Simulation summary

| compound | symmetry | theory | result |
|---|---|---|---|
| Pt9Sn2Sb | P4/mmm | r2SCAN meta-GGA | occupation n_5d per Pt atom 9.1; platinum 5d band centre (filled states only, Fermi level at zero) -3.74 eV; occupation n_5s per Sn atom 1.4; tin 5s band centre (filled states only, Fermi level at zero) -8.70 eV; occupation n_5p per Sn atom 2.5; tin 5p band centre (filled states only, Fermi level at zero) -5.73 eV |
| AuSi | C2/m | r2SCAN meta-GGA | occupation n_5d per Au atom 9.6; gold 5d band centre (filled states only, Fermi level at zero) -5.39 eV; occupation n_3p per Si atom 2.9; silicon 3p band centre (filled states only, Fermi level at zero) -4.21 eV |
| Ca<sub>2</sub>Te<sub>3</sub>O<sub>8</sub> | C2/c, No. 15 | r2SCAN meta-GGA | occupation n_5s per Te atom 1.3; barycentre of the filled part of the Te 5s band referenced to the valence band edge E<sub>v</sub> -7.84 eV; occupation n_5p per Te atom 1.9; barycentre of the filled part of the Te 5p band referenced to the valence band edge E<sub>v</sub> -3.73 eV; occupation n_2p per O atom 5.1; barycentre of the filled part of the O 2p band referenced to the valence band edge E<sub>v</sub> -2.12 eV |
| UTl$_{2}$RbI$_{8}$ | P$\bar{1}$ | r²SCAN+U | occupation n_5f per U atom 2.8; barycentre of the filled part of the U 5f band referenced to the valence band edge E<sub>v</sub> -1.62 eV; occupation n_5p per I atom 5.2; barycentre of the filled part of the I 5p band referenced to the valence band edge E<sub>v</sub> -1.68 eV |
| SrPtRuO6 | P312 | r2SCAN meta-GGA | occupation n_5d per Pt atom 7.4; platinum 5d band centre (filled states only, Fermi level at zero) -4.38 eV; occupation n_4d per Ru atom 5.5; ruthenium 4d band centre (filled states only, Fermi level at zero) -4.54 eV; occupation n_2p per O atom 4.9; oxygen 2p band centre (filled states only, Fermi level at zero) -3.58 eV |
| MgZrMoO6 | P42nm | r2SCAN meta-GGA | occupation n_4d per Zr atom 1.7; barycentre of the filled part of the Zr 4d band referenced to the valence band edge E<sub>v</sub> -3.52 eV; occupation n_4d per Mo atom 3.3; barycentre of the filled part of the Mo 4d band referenced to the valence band edge E<sub>v</sub> -4.68 eV; occupation n_2p per O atom 4.9; barycentre of the filled part of the O 2p band referenced to the valence band edge E<sub>v</sub> -2.58 eV |
| FeSb<sub>4</sub> | C222<sub>1</sub>, No. 20 | r2SCAN meta-GGA | occupation n_3d per Fe atom 7.2; barycentre of the filled part of the Fe 3d band referenced to the valence band edge E<sub>v</sub> -1.16 eV; occupation n_5s per Sb atom 1.7; barycentre of the filled part of the Sb 5s band referenced to the valence band edge E<sub>v</sub> -9.35 eV; occupation n_5p per Sb atom 3.3; barycentre of the filled part of the Sb 5p band referenced to the valence band edge E<sub>v</sub> -3.22 eV |
| Y<sub>5</sub>In<sub>6</sub> | Immm, No. 71 | r2SCAN meta-GGA | occupation n_4d per Y atom 2.1; yttrium 4d band centre (filled states only, Fermi level at zero) -1.95 eV; occupation n_5s per In atom 1.2; indium 5s band centre (filled states only, Fermi level at zero) -5.70 eV; occupation n_5p per In atom 2.1; indium 5p band centre (filled states only, Fermi level at zero) -2.10 eV |
| ZrCuAl | Imma, No. 74 | r2SCAN meta-GGA | occupation n_4d per Zr atom 3.2; zirconium 4d band centre (filled states only, Fermi level at zero) -1.75 eV; occupation n_3d per Cu atom 9.7; copper 3d band centre (filled states only, Fermi level at zero) -3.40 eV; occupation n_3p per Al atom 2.5; aluminum 3p band centre (filled states only, Fermi level at zero) -3.12 eV |
| CoH<sub>2</sub>Br<sub>2</sub> | C2/m, No. 12 | r²SCAN+U+rVV10 | occupation n_3d per Co atom 7.3; barycentre of the filled part of the Co 3d band referenced to the valence band edge E<sub>v</sub> -3.39 eV; occupation n_1s per H atom 1.0; barycentre of the filled part of the H 1s band referenced to the valence band edge E<sub>v</sub> -3.93 eV; occupation n_4p per Br atom 5.5; barycentre of the filled part of the Br 4p band referenced to the valence band edge E<sub>v</sub> -2.03 eV |
| C<sub>6</sub>H<sub>5</sub>N<sub>3</sub>OS | P2<sub>1</sub>, No. 4 | r²SCAN+rVV10 | occupation n_2p per C atom 2.6; barycentre of the filled part of the C 2p band referenced to the valence band edge E<sub>v</sub> -5.44 eV; occupation n_1s per H atom 0.7; barycentre of the filled part of the H 1s band referenced to the valence band edge E<sub>v</sub> -5.59 eV; occupation n_2p per O atom 4.6; barycentre of the filled part of the O 2p band referenced to the valence band edge E<sub>v</sub> -2.77 eV |
| Ni2RhGa | P4/mmm | r2SCAN meta-GGA | occupation n_3d per Ni atom 8.8; nickel 3d band centre (filled states only, Fermi level at zero) -1.79 eV; occupation n_4d per Rh atom 8.4; rhodium 4d band centre (filled states only, Fermi level at zero) -2.81 eV; occupation n_4s per Ga atom 1.2; gallium 4s band centre (filled states only, Fermi level at zero) -7.59 eV |